Calculated properties

[DFT (PBEsol)] AlNbC2 (P63mc), on the lattice of AlVC2: average nearest-neighbor distance ⟨dNN⟩ = 1.961 Å, mean distance d_avg of the 4 nearest atoms from the Nb site = 1.975 Å
[DFT (PBE)] trigonal Hf2ZrBC2 (P3m1, trigonal), +2% uniaxial strain along [0001], other dimensions held: average nearest-neighbor distance ⟨dNN⟩ = 2.356 Å, minimum first-shell distance around C = 2.323 Å, longest C–neighbour distance in the first coordination sphere = 2.355 Å
[DFT-LDA] tetragonal Ge9Si (I-4m2, tetragonal), +3.38% shear strain between [001] and [110]: average nearest-neighbor distance ⟨dNN⟩ = 2.408 Å, minimum first-shell distance around Si = 2.386 Å, longest Si–neighbour distance in the first coordination sphere = 2.411 Å
[DFT (PBEsol)] vanadium palladium bromide (VPd5Br2), isolated sheet: average nearest-neighbor distance ⟨dNN⟩ = 2.661 Å, vertical height h between the lowest and highest atoms = 7.273 Å, unit cell dimension a = 3.892 Å, mean distance d_avg of the 12 nearest atoms from the V site = 2.695 Å
[DFT (PBE)] InGaAsSb (Pmm2), +2.4% biaxial strain in the (001) plane, other dimensions held: average nearest-neighbor distance ⟨dNN⟩ = 2.672 Å, minimum first-shell distance around Ga = 2.617 Å, longest Ga–neighbour distance in the first coordination sphere = 2.723 Å
[DFT (PBEsol)] cobalt chloride (CoCl2), isolated sheet, +1.5% uniaxial strain along a shortest lattice vector, other dimensions held: average nearest-neighbor distance ⟨dNN⟩ = 2.383 Å, vertical height h between the lowest and highest atoms = 2.644 Å, minimum first-shell distance around Co = 2.383 Å, longest Co–neighbour distance in the first coordination sphere = 2.393 Å
[DFT-LDA] monoclinic intermetallic FeCo2Ni3 (P2/m, monoclinic), +1.5% biaxial strain in the (001) plane, other dimensions held: average nearest-neighbor distance ⟨dNN⟩ = 2.412 Å, minimum first-shell distance around Co = 2.411 Å, longest Co–neighbour distance in the first coordination sphere = 2.487 Å
[DFT (PBEsol)] Mg3Se2S (Cmc21), +1.5% biaxial strain in the (010) plane, other dimensions held: average nearest-neighbor distance ⟨dNN⟩ = 2.511 Å, minimum first-shell distance around S = 2.470 Å, longest S–neighbour distance in the first coordination sphere = 2.481 Å
[DFT (PBEsol)] CaHgBi (F-43m), on the lattice of CaAuBi: average nearest-neighbor distance ⟨dNN⟩ = 2.968 Å, mean distance d_avg of the 8 nearest atoms from the Hg site = 2.968 Å
[DFT (PBEsol)] monoclinic palladium nickel germanide (PdNiGe2) (P21/m, monoclinic), -2.25% uniaxial strain along [010], other dimensions held: average nearest-neighbor distance ⟨dNN⟩ = 2.375 Å, minimum first-shell distance around Pd = 2.480 Å, longest Pd–neighbour distance in the first coordination sphere = 2.876 Å
[DFT (PBE)] monoclinic intermetallic PdAu3 (C2/m, monoclinic), +2.4% biaxial strain in the (100) plane, other dimensions held: average nearest-neighbor distance ⟨dNN⟩ = 2.890 Å, minimum first-shell distance around Pd = 2.888 Å, longest Pd–neighbour distance in the first coordination sphere = 3.037 Å
[r2SCAN meta-GGA] hexagonal hafnium zirconium tungsten carbide (HfZrWC) (P-6m2, hexagonal), on the lattice of HfTiWC: average nearest-neighbor distance ⟨dNN⟩ = 2.368 Å, mean distance d_avg of the 12 nearest atoms from the Zr site = 3.052 Å
[DFT (PBEsol)] rhombohedral tin silicide (SnSi3) (R3m, rhombohedral), +1.5% uniaxial strain along [11-20], other dimensions held: average nearest-neighbor distance ⟨dNN⟩ = 2.417 Å, minimum first-shell distance around Si = 2.348 Å, longest Si–neighbour distance in the first coordination sphere = 2.602 Å
[DFT (PBE)] tetragonal tin titanium oxide (SnTiO4) (I41md, tetragonal), on the lattice of GeTiO4: average nearest-neighbor distance ⟨dNN⟩ = 1.913 Å, mean distance d_avg of the 6 nearest atoms from the Sn site = 1.996 Å
[DFT (PBE)] hexagonal intermetallic La5Pb3 (P63/mcm, hexagonal), on the lattice of La5Sn3: average nearest-neighbor distance ⟨dNN⟩ = 3.312 Å, mean distance d_avg of the 11 nearest atoms from the Pb site = 3.581 Å
[DFT (PBE)] monoclinic intermetallic Fe2MnNi (P2/m, monoclinic), on the lattice of Fe2PtNi: average nearest-neighbor distance ⟨dNN⟩ = 2.602 Å, mean distance d_avg of the 12 nearest atoms from the Mn site = 2.625 Å